PET-MAD-S 1.6 (machine-learned potential) gives CsRbZn2Bi2 (P4mm) (remark: without LO-TO splitting) a top optical phonon of 151 cm⁻¹.
GGA-PBEsol predicts that CsNbO3 (P4mm) (remark: without LO-TO splitting) has a top optical phonon of 857 cm⁻¹.
GGA-PBEsol gives Ni3GeS4 (Pmm2) (remark: without LO-TO splitting) a top optical phonon of 370 cm⁻¹.
PET-OMat-S (machine-learned potential) predicts that LaPt5As (P4/mmm) (remark: without LO-TO splitting) has a top optical phonon of 206 cm⁻¹.
PET-OMat-S (machine-learned potential) gives Ni2CuIn (Fm-3m) (remark: without LO-TO splitting) a top optical phonon of 224 cm⁻¹.
GGA-PBEsol predicts that AgBaCoH6 (F-43m) (remark: without LO-TO splitting) has a top optical phonon of 1819 cm⁻¹.
PET-OMAD-S (machine-learned potential) predicts that GeSn8C (R3m) (remark: without LO-TO splitting) has a top optical phonon of 503 cm⁻¹.
PET-OMat-S (machine-learned potential) gives Mg4In3Sn (P4/mmm) (remark: without LO-TO splitting) a top optical phonon of 184 cm⁻¹.
PET-OMat-S (machine-learned potential) predicts that Hg5S2Te3 (I-4m2) (remark: without LO-TO splitting) has a top optical phonon of 210 cm⁻¹.
GFN1-xTB (tight binding) predicts that Ga4Al3As7 (R3) (remark: without LO-TO splitting) has a top optical phonon of 334 cm⁻¹.
SevenNet-0 (machine-learned potential) predicts that TbRu4Au (F-43m) (remark: without LO-TO splitting) has a top optical phonon of 267 cm⁻¹.
HSE06+D3(BJ) gives CI2OS (P21/c) (remark: without LO-TO splitting) a top optical phonon of 1847 cm⁻¹.
MACE-MPA-0 (machine-learned potential) gives Sc2Zn (I4/mmm) (remark: without LO-TO splitting) a top optical phonon of 151 cm⁻¹.
r²SCAN predicts that tetragonal LaOF (remark: without LO-TO splitting) has a top optical phonon of 490 cm⁻¹.
GGA-PBEsol gives Sr4BaO5 (I4/m) (remark: without LO-TO splitting) a top optical phonon of 366 cm⁻¹.
PET-OMat-S (machine-learned potential) predicts that Hf4Ru3Co (Pmmm) (remark: without LO-TO splitting) has a top optical phonon of 192 cm⁻¹.
rVV10 gives C6H18B3Cl6N3Ge3 (R3c) (remark: without LO-TO splitting) a top optical phonon of 3444 cm⁻¹.
GGA-PBEsol gives YNiPb (P63/mmc) (remark: without LO-TO splitting) a top optical phonon of 192 cm⁻¹.
PET-OMAD-S (machine-learned potential) gives ZrIr2Pd (P4/mmm) (remark: without LO-TO splitting) a top optical phonon of 214 cm⁻¹.
r²SCAN gives La5P4S (Immm) (remark: without LO-TO splitting) a top optical phonon of 265 cm⁻¹.
r²SCAN predicts that a 2D sheet of InTe (at the lattice parameters of InSe) (remark: without LO-TO splitting) has a top optical phonon of 224 cm⁻¹.
PET-OMat-S (machine-learned potential) gives Ag4Au5Mn (P2/m) (remark: not the ground state; without LO-TO splitting) a top optical phonon of 185 cm⁻¹.
GGA-PBEsol predicts that Cd2Be3Te5 (I-4m2) (remark: without LO-TO splitting) has a top optical phonon of 483 cm⁻¹.
MACE-MPA-0 (machine-learned potential) predicts that K2Al2Se3S (Pm) (remark: without LO-TO splitting) has a top optical phonon of 450 cm⁻¹.